Formula	Symmetry	System	Method	Remark	Result
ThAu2In	Fm-3m	(110) surface, 7.5 Å film	r²SCAN+SOC	doubtful	density of states within about 0.2 eV of the Fermi level 0.601 states/eV per atom
ZrPtIn	F-43m	(110) surface, 6.7 Å film	DFT-PBEsol	-	density of states within about 0.2 eV of the Fermi level 1.287 states/eV per atom
BaMgIn3	#119	-	DFT (r2SCAN)	-	density of states within about 0.2 eV of the Fermi level 0.309 states/eV per atom
PdNi5 (10-10)	#189	slab thickness = 3.8 Å	DFT (LDA)	-	density of states within about 0.2 eV of the Fermi level 1.844 states/eV per atom; spin polarisation near the Fermi level -81.56 %; largest spin moment on one atom 0.802 μB
La2Ni2Zn	Immm	-	HSE12s+SOC	-	density of states within about 0.2 eV of the Fermi level 0.554 states/eV per atom
ZrTiZnGa	#119	-	DFT (LDA)	-	density of states within about 0.2 eV of the Fermi level 0.813 states/eV per atom; mean Fermi velocity 3.132 10⁵ m/s
Cu2Al3	#164	-	DFT (LDA)	-	density of states within about 0.2 eV of the Fermi level 0.270 states/eV per atom
PdSe2	-	(11-20) slab, slab thickness of about 8 Å	SOGGA	-	density of states within about 0.2 eV of the Fermi level 0.481 states/eV per atom